Simulation summary

At the HSE06-D3(BJ)//r²SCAN+rVV10 level, the etch step F2(g) → F (on a further Si) + F (on its neighbour Si), with the surface's Si-Si and Ge-Si parted (the first reaction of F2 near the Ge-Si back bond of (*Si)2(*SiH)GeH) on (100)-(2×1) Si₀.₅Ge₀.₅ with one H on each dimer atom (near the site: one Si atom starts bonded to Si at 2.36, Si at 2.36, Si at 2.39, Ge at 2.41 Å, 1.22 nm² cell) (remark: not checked against measurements; one random arrangement of the alloy) shows a ΔE_rxn (separated reactants → product) of -5.10 eV.

At the ωB97M-V//r²SCAN+rVV10 level, the ligand transfer F* + TiCl4 → Cl* + TiFCl3, which hands Cl to a top Hf atom (originally bonded to 6 F; already with 2 Cl in place of as many F) on HfF4(100) (1.52 nm² cell) (remark: not checked against measurements; other bonds change too) shows an energy change of reaction, separated reactants to products after desorption of 0.47 eV, an energy of reaction from the isolated reactants to the adsorbed products, without desorption of -0.66 eV and an energy change on desorption of the gaseous product of 1.13 eV.

According to PBE0-D3(BJ) on r²SCAN+rVV10 geometries, the reaction Si-C + CH3OH → Si-OCH3 + H-C of one molecule with one Si-C bond in a-SiOCN containing 11 at.% H (Si₄₀O₄₀N₁₈C₁₀H₁₄ cell) (one typical site, d(Si–C) = 1.88 Å, ∠Si–C–X = 106°, 106° and 129° to this bond, attacked Si coordination 2 O + 1 N + 1 C, leaving C coordination 2 H + 2 Si) (remark: the same calculation in r2SCAN+rVV10 missed its lab check on reaction energies; the glass is a bond-switching model) has an energy of reaction from the separated gas molecule and glass, negative when energetically favored of 0.30 eV.

According to HSE06-D3(BJ)//r²SCAN+rVV10, the etch step (*As)(*Cl)GaCl2 → the surface without it + GaCl3(g) (GaCl3 leaving; once the site has reacted with 3 Cl2) on unpassivated In₀.₅Ga₀.₅As(110) surface (1.46 nm² supercell) (remark: not checked against measurements; the alloy is an ordered stand-in) has an E_rxn to the isolated products of 1.35 eV.

According to optB88-vdW//rev-vdW-DF2, the reaction SiFI3* → SiI3* + F* on Si-terminated Mo5Si3(110) (remark: not checked against measurements) has a reaction energy relative to isolated adsorbed species, without coadsorbate interactions of -1.04 eV.

According to r²SCAN+rVV10//rev-vdW-DF2, the reaction Zr(CH3CH(CH2)CH3)I3* + H* → ZrI3* + CH3CH(CH3)CH3* on Al-terminated D023-ZrAl3(110) (remark: this method puts whole depositions too far uphill) has a reaction energy relative to isolated adsorbed species, without coadsorbate interactions of 0.04 eV.

According to optB88-vdW//rev-vdW-DF2, the reaction CH3OH* → CH2OH* + H* on Al-terminated NiAl(100) (remark: not checked against measurements) has a reaction energy relative to isolated adsorbed species, without coadsorbate interactions of -0.71 eV.

According to RPBE//rev-vdW-DF2, the bond scission of adsorbed Pt(CH₃)₂(CO)₂ that gives Pt(CH₂)(CH₃)(CO)₂* and H* on platinum (111) (remark: this method puts whole depositions too far uphill; a bond is so stretched that an adsorbate may be little more than its pieces; a ligand is bound by another atom than usual) has a reaction energy relative to isolated adsorbed species, without coadsorbate interactions of -0.05 eV.

At the r²SCAN+rVV10 level, the reaction H2(g) → H* + H* (dissociative adsorption) at the two atoms of one dimer (bare As and bare As) on bare c(4×4)β-reconstructed AlAs(001) surface (for the centre dimer of a block in a cell of 1.28 nm²) (remark: not checked against measurements; other bonds change too) shows a reaction energy ΔE, separated reactants → product of 1.16 eV.

According to r²SCAN+rVV10//rev-vdW-DF2, acac(ads) → CH₃C(O)CC(CH₃)O(ads) + H(ads) on CoSi₂(110) with mixed Co/Si termination (acac: acetylacetonate) (remark: not checked against measurements; the surface itself rearranges) has a reaction energy relative to isolated adsorbed species, without coadsorbate interactions of 0.15 eV.

At the RPBE//rev-vdW-DF2 level, the reaction AlCpI* → Al(Cp)* + I* on Al/Cu-terminated η2-CuAl(001) (axes b < c < a) (remark: this method puts whole depositions too far uphill; an adsorbate has partly split) shows a reaction energy relative to isolated adsorbed species, without coadsorbate interactions of -0.12 eV.

At the r²SCAN+rVV10 level, the reaction GeCl3* → GeCl2* + Cl* (decomposition of an adsorbed fragment; the group's Cl moves to a surface Ge atom that is two bonds from its site, and its Ge atom bonds to a surface Ge atom that is bonded to its site) at neighbouring atoms of two dimers in one row (Ge-GeCl3 and Ge-Cl) on otherwise unpassivated Ge(001)-(2×1) (2.56 nm² supercell) (remark: not checked against measurements; other bonds change too; the surface rearranged as it relaxed) shows a reaction energy ΔE of 0.14 eV.

At the optB88-vdW//rev-vdW-DF2 level, the reaction cyclo[CCHCHCHCCHCHCH]* → CHCHCCHCHCHCCH* on Rh(100) (remark: not checked against measurements) shows a reaction energy relative to isolated adsorbed species, without coadsorbate interactions of -1.28 eV.

At the HSE06-D3(BJ)//r²SCAN+rVV10 level, the reaction N-SiH2(NEt2)* + NH2 → N-SiH2(NEtCHMe)* + NH3 (hydrogen abstraction by a radical; following N-H* + SiH2(NEt2)2 → N-SiH2(NEt2)* + HNEt2; the grafted Si is bonded to one NH of the surface) on β-Si₃N₄(0001) terminated with 6.0 NH₂ and 6.0 NH groups per nm² (cell area 1.50 nm²) (remark: not checked against measurements) shows a final-state energy with the by-product desorbed, referenced to the isolated reactants of -0.82 eV, an E(adsorbed products before desorption) − E(separated reactants) of -0.97 eV and an energy required to desorb the gaseous product of 0.16 eV.

According to RPBE//r²SCAN+rVV10, the reaction O-H* + O-Si(SiCl3)Cl2* → (O)2Si(SiCl3)Cl* + HCl (later ligand exchange; following O-H* + Si2Cl6 → O-Si(SiCl3)Cl2* + HCl; the grafted Si is bonded to one OH of the surface; SiCl3 = trichlorosilyl) on hydroxylated monoclinic HfO2(-111), with 2.3 terminal OH and 2.3 bridging OH per nm² (1.31 nm² cell) (remark: not checked against measurements; a surface group had already gained or lost an atom, unlike in the equation; the starting fragment isn't quite the equation's) has a ΔE_rxn (to separated products) of 0.57 eV.

According to rev-vdW-DF2, H atom transfer from adsorbed CH₃CH(CH₃)NH to the Al-terminated Ni₂Al₃(101̄1) surface, leaving CH₃CH(CH₃)N* (remark: not checked against measurements) has a reaction energy relative to isolated adsorbed species, without coadsorbate interactions of -0.03 eV.

At the RPBE//rev-vdW-DF2 level, the reaction Hf(CH3)2Cp2* → Hf(CH2)(CH3)Cp2* + H* on Hf/N-terminated HfN(100) (remark: this method puts whole depositions too far uphill; an adsorbed state has a lower form, perhaps behind a barrier) shows a reaction energy relative to isolated adsorbed species, without coadsorbate interactions of -0.38 eV.

According to rev-vdW-DF2, Si₃H₈* → SiH₃SiHSiH₃* + H* over Si-terminated TaSi₂(101̄2) in the presence of 7.9 CH₃ per nm² (supercell area of 1.53 nm²) (remark: not checked against measurements; the surface itself rearranges; the layer rearranges into a lower form than its reference; an adsorbed state may be short-lived; it may split as it lands; the layer rearranges into a higher form than its reference, and a lower one may exist; the layer has a lower arrangement that the search missed) has a reaction energy relative to isolated adsorbed species, without coadsorbate interactions of -0.37 eV.

At the r²SCAN+rVV10//rev-vdW-DF2 level, CH₂* → CH* + H* on the Si-terminated MnP-type RhSi(011) surface (b < a < c setting) with 12.6 Si nm⁻² preadsorbed (supercell area of 1.58 nm²) (remark: not checked against measurements; the search may have missed a lower arrangement of the layer) shows a reaction energy relative to isolated adsorbed species, without coadsorbate interactions of -0.55 eV.

At the r²SCAN on r²SCAN+rVV10 geometries level, the reaction Zr-O + HBr → Zr-Br + H-O of one molecule with one Zr-O bond in ZrO₂ in the amorphous state (representative scissile bond of 2.05 Å, attacked Zr center 7-fold coordinated by O, departing O 3-fold by Zr, angled 98° and 140° from that bond) (remark: the same calculation in r2SCAN+rVV10 missed its lab check on reaction energies; a learned potential made the glass; other bonds change too; the search is unsure in glasses with a metal; the molecule falls apart with no barrier; the attacked bond doesn't fully break; includes a lasting rearrangement of the glass) shows an energy of reaction from the separated gas molecule and glass, negative when energetically favored of 2.49 eV.

At the RPBE//r²SCAN+rVV10 level, the reaction NH2* + H* → NH3(g) (recombinative desorption) at two neighbouring top atoms (Ga-NH2 and Ga-H) on otherwise H-covered Al0.5Ga0.5N(0001) (H on three top atoms in four, 1.02 nm² cell) (remark: not checked against measurements; one random arrangement of the alloy; the initial surface has a lower form; the surface rearranged as it relaxed) shows a ΔE_rxn (to separated products) of 2.17 eV and a reaction energy excluding product desorption of 0.88 eV.

At the RPBE//rev-vdW-DF2 level, the reaction Si2H6* → 2 SiH3* on Si-terminated tetragonal MoSi2(112) precovered with 4.8 Cl per nm² (1.24 nm² cell) (remark: not checked against measurements; the surface itself rearranges; the layer rearranges into a higher form than its reference, and a lower one may exist) shows a reaction energy relative to isolated adsorbed species, without coadsorbate interactions of 0.23 eV.

According to RPBE//rev-vdW-DF2, the CH₃CHCH₃* → CH₃CHCH₂* + H* step on a θ-CuAl₂(101) slab with mixed Al/Cu termination (remark: not checked against measurements) has a reaction energy relative to isolated adsorbed species, without coadsorbate interactions of 0.80 eV.

According to RPBE//r²SCAN+rVV10, the reaction PH2* + H* → PH* + H2(g) (elimination from an adsorbed fragment; the group's H leaves with the other site's H) at two bonded surface atoms (Ga-PH2 and Sb-H) on otherwise adsorbate-free GaSb(110) surface (1.58 nm² supercell) (remark: not checked against measurements) has a reaction energy ΔEr to the isolated products of 0.22 eV, a reaction energy, final state = products on the surface before desorption of 0.31 eV and a ΔE_des of the gaseous product of -0.09 eV.

At the r²SCAN+rVV10//rev-vdW-DF2 level, the reaction H2* → 2 H* on Si-terminated PtSi(011) (axes b < a < c) precovered with 6.3 Cl per nm² (supercell area of 1.58 nm²) (remark: not checked against measurements; the surface itself rearranges) shows a reaction energy relative to isolated adsorbed species, without coadsorbate interactions of -0.17 eV.

According to ωB97M-V//r²SCAN+rVV10, the ligand transfer F* + SiBr(CH3)3 → Br* + SiF(CH3)3, which hands Br to a top Ga atom (originally bonded to 3 F and 2 O) on fluorinated β-Ga2O3(010), with 11.6 F per nm² (1.37 nm² cell) (remark: not checked against measurements; the ligand ends on another atom; the surface is metastable, as it has a lower form) has a ΔE_rxn from the most strongly bound state found to the separated products of 1.17 eV.

At the rev-vdW-DF2 level, the reaction Zr(CH3O)(MeCp)2(CH3)* → Zr(MeCp)2(CH3)* + CH3O* on Si-terminated ZrSi2(021) (axes c < a < b) (remark: this method puts whole depositions too far uphill) shows a reaction energy relative to isolated adsorbed species, without coadsorbate interactions of -0.59 eV.

According to RPBE//rev-vdW-DF2, H₂O* → OH* + H* on Ru(0001) precovered with 2.0 CH₂CHCHCH₂/nm² (supercell area of 1.02 nm²) (remark: not checked against measurements) has a reaction energy relative to isolated adsorbed species, without coadsorbate interactions of -0.27 eV.

According to rev-vdW-DF2//r²SCAN+rVV10, the reaction GaCl3(g) → GaCl2* + Cl* (dissociative adsorption; GaCl2 goes to the N atom and Cl to the Al atom) at two top atoms that face each other across a trough (bare Al and bare N) on clean AlN(10-10) (1.23 nm² cell) (remark: not checked against measurements; other bonds change too) has a reaction energy ΔE, separated reactants → product of -3.46 eV.

According to r²SCAN+rVV10//rev-vdW-DF2, the elementary step CH₃OH* → CH₃* + OH* on Ir(111) at an Cl precoverage of 7.8 nm⁻² (supercell area of 1.03 nm²) (remark: not checked against measurements; the layer rearranges into a higher form than its reference, and a lower one may exist; the search may have missed a lower arrangement of the layer) has a reaction energy relative to isolated adsorbed species, without coadsorbate interactions of 0.70 eV.

According to r²SCAN+rVV10//rev-vdW-DF2, CH₃N* dissociation to CH₃* and N* on NiSi(010) with mixed Ni/Si termination (indexed with b < a < c) (remark: not checked against measurements) has a reaction energy relative to isolated adsorbed species, without coadsorbate interactions of -0.58 eV.

At the r²SCAN+rVV10 level, the etch step H(g) → H (on the site's neighbour Si), with the surface's Si-Si parted (the first reaction of H• near the Sn-Si back bond of (*Si)2(*SiH)SnH; Sn in place of the reacting Si atom) on (2×1) Si(100) with one hydrogen atom chemisorbed on each atom of the surface dimers (cell area 1.18 nm²) (remark: not checked against measurements) shows a ΔE (separated reactants → product) of -1.02 eV.